RuVO4 (ruthenium vanadium oxide) in Cmmm, No. 65, -1% biaxial strain in the (001) plane by DFT-PBEsol => V/N 9.8 Å³ per atom